First-principles data

orthorhombic MnRhZn₄ [Immm] by r²SCAN → Zn-site V_zz 3.85 ×10²¹ V/m², asymmetry parameter of the electric field gradient at Zn 0.16, Zn quadrupolar coupling constant C_Q (absolute value) 11.3 MHz, Zn NQR frequency ν_NQR (highest line) 3.39 MHz
rhombohedral Y₄Pd₂Ag [R3̄m] by r²SCAN → Pd-site V_zz 0.76 ×10²¹ V/m², asymmetry parameter of the electric field gradient at Pd 0.00, Pd quadrupolar coupling constant C_Q (absolute value) 12.1 MHz, Pd NQR frequency ν_NQR (highest line) 3.62 MHz, Ag-site V_zz 0.18 ×10²¹ V/m², asymmetry parameter of the electric field gradient at Ag 0.00
Remeika phase La₃Rh₄Sn₁₃ by r²SCAN → La-site V_zz 8.84 ×10²¹ V/m², asymmetry parameter of the electric field gradient at La 0.00, La quadrupolar coupling constant C_Q (absolute value) 44.0 MHz, La NQR frequency ν_NQR (highest line) 9.43 MHz, Rh-site V_zz 3.06 ×10²¹ V/m², asymmetry parameter of the electric field gradient at Rh 0.00
monoclinic La₄RhIrSe₂ [P2/m] by r2SCAN+rVV10 → Rh-site V_zz -3.62 ×10²¹ V/m², asymmetry parameter of the electric field gradient at Rh 0.03
monoclinic Ca₈Mg₂Ir [C2/m] by r²SCAN → Mg-site V_zz -0.47 ×10²¹ V/m², asymmetry parameter of the electric field gradient at Mg 0.88, Mg quadrupolar coupling constant C_Q (absolute value) 2.24 MHz, Mg NQR frequency ν_NQR (highest line) 0.605 MHz
orthorhombic Na₂PdAuIn₄ [Amm2] by r²SCAN → Pd-site V_zz 4.87 ×10²¹ V/m², asymmetry parameter of the electric field gradient at Pd 0.52, Pd quadrupolar coupling constant C_Q (absolute value) 77.7 MHz, Pd NQR frequency ν_NQR (highest line) 22.2 MHz
tetragonal YSc₃Mg₂ [P4/mmm] by r²SCAN → Y-site V_zz -2.11 ×10²¹ V/m², asymmetry parameter of the electric field gradient at Y 0.73, Mg-site V_zz -0.07 ×10²¹ V/m², asymmetry parameter of the electric field gradient at Mg 0.38, Mg quadrupolar coupling constant C_Q (absolute value) 0.349 MHz, Mg NQR frequency ν_NQR (highest line) 0.102 MHz
tetragonal Ga₄GeSb₂Te [I4̄2m] by r2SCAN+rVV10 → Ga-site V_zz 9.25 ×10²¹ V/m², asymmetry parameter of the electric field gradient at Ga 0.69, Ga quadrupolar coupling constant C_Q (absolute value) 38.2 MHz, Ga NQR frequency ν_NQR (highest line) 20.6 MHz, Ge-site V_zz -1.14 ×10²¹ V/m², asymmetry parameter of the electric field gradient at Ge 0.00